Calculated properties

| crystal | case | theory | remark | result |
|---|---|---|---|---|
| a-In–Ga–Zn–O with cation ratio In:Ga:Zn = 4:1:1 | O atom (neighbours Zn at 1.97 Å (which has 4 O), In at 2.17 Å (5 O), In at 2.25 Å (6 O), In at 2.33 Å (6 O)), sample 1, generated by quenching, no defect introduced, smeared by 1 eV, energy axis anchored to the peak position measured for ZnO | LAK with a full core hole on r2SCAN geometries | such values missed their lab check; a learned potential made the glass | onset of the O K-edge absorption (where the cross-section reaches 0.25 Mb) 531.36 eV; centroid of the O K-edge absorption (over 528 to 548 eV) 538.01 eV; peak energy of the O K-edge absorption (1st of 4 peaks) 533.3 eV; peak energy of the O K-edge absorption (2nd of 4 peaks) 536.1 eV; peak energy of the O K-edge absorption (3rd of 4 peaks) 539.7 eV; peak energy of the O K-edge absorption (4th of 4 peaks) 543.2 eV |
| a-In–Ga–Zn–O with cation ratio In:Ga:Zn = 1:1:4 | O atom (neighbours Ga at 1.91 Å (which has 4 O), Ga at 1.91 Å (4 O), Zn at 2.08 Å (4 O), In at 2.31 Å (5 O)), sample 2, generated by quenching, no defect introduced, smeared by 1 eV, energy axis anchored to the peak position measured for ZnO | r2SCAN with half a core hole | such values missed their lab check; a learned potential made the glass | onset of the O K-edge absorption (where the cross-section reaches 0.25 Mb) 532.75 eV; centroid of the O K-edge absorption (over 528 to 548 eV) 538.75 eV; peak energy of the O K-edge absorption (the only peak) 537.0 eV |
| InGaZnO<sub>4</sub> (amorphous) | O atom (of a hydroxyl; neighbours In at 2.13 Å (which has 5 O), In at 2.19 Å (6 O); H at 0.979 Å; 0.98 Å from the defect) at interstitial H (charge +1; as a hydroxyl; nearest metals Zn at 2.3 Å, In at 2.5 Å, In at 2.6 Å, Ga at 2.8 Å and Zn at 3.0 Å), 1 eV line broadening, absolute energy scale set by the measured peak of ZnO | LAK with a full core hole on r2SCAN geometries | such values missed their lab check; a learned potential made the glass | onset of the O K-edge absorption (where the cross-section reaches 0.25 Mb) 533.32 eV; centroid of the O K-edge absorption (over 528 to 548 eV) 539.02 eV; peak energy of the O K-edge absorption (1st of 2 peaks) 535.6 eV; peak energy of the O K-edge absorption (2nd of 2 peaks) 540.0 eV |
| a-In–Ga–Zn–O with cation ratio In:Ga:Zn = 1:1:2 | O atom (neighbours Ga at 1.83 Å (which has 4 O), Zn at 2.16 Å (5 O), Zn at 2.18 Å (5 O), In at 2.19 Å (5 O); 3.35 Å from the defect) at an O vacancy (charge +2; the missing O was bonded to 2 In and 2 Zn; nearest metals Zn at 1.7 Å, In at 2.6 Å, Ga at 3.0 Å, Zn at 3.1 Å and Zn at 3.2 Å), 1 eV line broadening, absolute energy scale set by the measured peak of ZnO | LAK with a full core hole on r2SCAN geometries | such values missed their lab check; a learned potential made the glass; includes a lasting rearrangement of the glass | onset of the O K-edge absorption (where the cross-section reaches 0.25 Mb) 531.70 eV; centroid of the O K-edge absorption (over 528 to 548 eV) 538.26 eV; peak energy of the O K-edge absorption (1st of 3 peaks) 534.7 eV; peak energy of the O K-edge absorption (2nd of 3 peaks) 542.7 eV; peak energy of the O K-edge absorption (3rd of 3 peaks) 544.9 eV |
| a-In–Ga–Zn–O with cation ratio In:Ga:Zn = 2:1:1 | O atom (neighbours Ga at 1.88 Å (which has 4 O), Zn at 1.94 Å (4 O), Zn at 2.03 Å (4 O), Ga at 2.23 Å (5 O)), sample 1, generated by quenching, no defect introduced, smeared by 1 eV, energy axis anchored to the peak position measured for ZnO | LAK with a full core hole on r2SCAN geometries | such values missed their lab check; a learned potential made the glass | onset of the O K-edge absorption (where the cross-section reaches 0.25 Mb) 532.48 eV; centroid of the O K-edge absorption (over 528 to 548 eV) 538.25 eV; peak energy of the O K-edge absorption (1st of 2 peaks) 534.7 eV; peak energy of the O K-edge absorption (2nd of 2 peaks) 537.1 eV |
| a-In–Ga–Zn–O with cation ratio In:Ga:Zn = 1:3:2 | O atom (of a hydroxyl; neighbours Ga at 1.88 Å (which has 4 O), Zn at 1.97 Å (4 O), Zn at 2.39 Å (5 O); H at 0.981 Å; 0.98 Å from the defect) at interstitial H (charge +1; as a hydroxyl; nearest metals Ga at 2.3 Å, Zn at 2.4 Å, Zn at 2.7 Å, Zn at 2.7 Å and Ga at 3.2 Å), 1 eV line broadening, absolute energy scale set by the measured peak of ZnO | LAK with a full core hole on r2SCAN geometries | such values missed their lab check; a learned potential made the glass | onset of the O K-edge absorption (where the cross-section reaches 0.25 Mb) 534.34 eV; centroid of the O K-edge absorption (over 528 to 548 eV) 539.45 eV; peak energy of the O K-edge absorption (1st of 2 peaks) 537.3 eV; peak energy of the O K-edge absorption (2nd of 2 peaks) 543.8 eV |
| a-In–Ga–Zn–O with cation ratio In:Ga:Zn = 2:1:2 | O atom (neighbours Zn at 1.98 Å (which has 4 O), In at 2.04 Å (4 O), In at 2.16 Å (5 O), Zn at 2.17 Å (5 O)), defect-free, quenched sample 1, rearranged to a lower-energy structure, broadened by 1 eV, energy axis aligned to the experimental ZnO peak | LAK with a full core hole on r2SCAN geometries | such values missed their lab check; a learned potential made the glass | onset of the O K-edge absorption (where the cross-section reaches 0.25 Mb) 531.45 eV; centroid of the O K-edge absorption (over 528 to 548 eV) 538.44 eV; peak energy of the O K-edge absorption (1st of 3 peaks) 533.2 eV; peak energy of the O K-edge absorption (2nd of 3 peaks) 535.5 eV; peak energy of the O K-edge absorption (3rd of 3 peaks) 539.2 eV |
| a-In–Ga–Zn–O with cation ratio In:Ga:Zn = 10:1:1 | O atom (neighbours In at 2.04 Å (which has 5 O), In at 2.07 Å (6 O), In at 2.14 Å (6 O), In at 2.45 Å (7 O)), defect-free, quenched sample 4, rearranged to a lower-energy structure, broadened by 1 eV, energy axis aligned to the experimental ZnO peak | r2SCAN with a full core hole | such values missed their lab check; a learned potential made the glass | onset of the O K-edge absorption (where the cross-section reaches 0.25 Mb) 531.68 eV; centroid of the O K-edge absorption (over 528 to 548 eV) 538.63 eV; peak energy of the O K-edge absorption (1st of 3 peaks) 533.6 eV; peak energy of the O K-edge absorption (2nd of 3 peaks) 538.4 eV; peak energy of the O K-edge absorption (3rd of 3 peaks) 546.5 eV |
| a-In–Ga–Zn–O with cation ratio In:Ga:Zn = 4:2:3 | O atom (neighbours Zn at 1.93 Å (which has 4 O), Zn at 2.01 Å (4 O), In at 2.17 Å (6 O), In at 2.24 Å (6 O)), sample 1, generated by quenching, no defect introduced, smeared by 1 eV, energy axis anchored to the peak position measured for ZnO | r2SCAN with a full core hole | such values missed their lab check; a learned potential made the glass | onset of the O K-edge absorption (where the cross-section reaches 0.25 Mb) 531.97 eV; centroid of the O K-edge absorption (over 528 to 548 eV) 538.33 eV; peak energy of the O K-edge absorption (1st of 2 peaks) 534.3 eV; peak energy of the O K-edge absorption (2nd of 2 peaks) 536.4 eV |
| amorphous In-Ga-Zn oxide (In:Ga:Zn = 3:1:1) | O atom (neighbours In at 2.09 Å (which has 5 O), In at 2.17 Å (5 O), In at 2.19 Å (5 O); 2.44 Å from the defect) at an O vacancy (charge +2; the missing O was bonded to 4 In; nearest metals In at 2.3 Å, In at 2.4 Å, In at 2.5 Å, In at 2.6 Å and In at 3.6 Å), 1 eV broadening, energy scale calibrated to ZnO's measured peak | LAK with a full core hole on r2SCAN geometries | such values missed their lab check; a learned potential made the glass | onset of the O K-edge absorption (where the cross-section reaches 0.25 Mb) 530.95 eV; centroid of the O K-edge absorption (over 528 to 548 eV) 537.72 eV; peak energy of the O K-edge absorption (1st of 3 peaks) 532.2 eV; peak energy of the O K-edge absorption (2nd of 3 peaks) 536.3 eV; peak energy of the O K-edge absorption (3rd of 3 peaks) 545.2 eV |
| a-In–Ga–Zn–O with cation ratio In:Ga:Zn = 5:1:3 | O atom (neighbours In at 2.13 Å (which has 6 O), In at 2.16 Å (5 O), In at 2.27 Å (5 O), In at 2.28 Å (6 O)), sample 4, generated by quenching, no defect introduced, smeared by 1 eV, energy axis anchored to the peak position measured for ZnO | LAK with a full core hole on r2SCAN geometries | such values missed their lab check; a learned potential made the glass | onset of the O K-edge absorption (where the cross-section reaches 0.25 Mb) 531.89 eV; centroid of the O K-edge absorption (over 528 to 548 eV) 537.83 eV; peak energy of the O K-edge absorption (1st of 2 peaks) 533.6 eV; peak energy of the O K-edge absorption (2nd of 2 peaks) 538.0 eV |
| Ga<sub>2</sub>O<sub>3</sub> (amorphous) | O atom (neighbours Ga at 1.85 Å (which has 4 O), Ga at 1.85 Å (4 O), Ga at 2.02 Å (5 O)), sample 2, generated by quenching, no defect introduced, smeared by 1 eV, energy axis anchored to the peak position measured for ZnO | LAK with a full core hole on r2SCAN geometries | such values missed their lab check; a learned potential made the glass | onset of the O K-edge absorption (where the cross-section reaches 0.25 Mb) 532.70 eV; centroid of the O K-edge absorption (over 528 to 548 eV) 538.80 eV; peak energy of the O K-edge absorption (1st of 2 peaks) 534.2 eV; peak energy of the O K-edge absorption (2nd of 2 peaks) 541.7 eV |